First-principles data

ordered Hg0.6Zn0.4S (space group Imm2, #44) by AM05 (remark: doubtful: the gap is so narrow that the bands may be inverted) → mean electron mass 0.05 m_e
Al2B4N5Sb (space group R3, #146) by DFT (LDA) → mean electron mass 1.44 m_e
MgSc2GeN4 (space group I-42m, #121) by r²SCAN+D3(BJ) → mean electron mass 0.47 m_e
Ga2AlPAs2 (space group I-4m2) by DFT-PBEsol → mean electron mass 0.08 m_e
ScZn2SbS3O3 (space group P1, #1) by SCAN+rVV10 (remark: doubtful) → mean electron mass 1.04 m_e
potassium tetrachloropalladate(II) (space group P4/mmm, #123) by LAK → mean electron mass 1.00 m_e
CsClF2 (space group R-3m, #166) by DFT-PBEsol → mean electron mass 1.42 m_e
BaAg2HfSe2S2 (space group C2, #5) by DFT-r2SCAN → mean electron mass 0.69 m_e